First-principles data

[DFT (r2SCAN)] YTaMo2W2 (Imm2) (remark: doubtful: it includes the strain energy of another functional's geometry): energy of mixing ΔE_mix (reference states: YTaW4 and YTaMo4, both in space group F-43m) = 4.557 meV atom⁻¹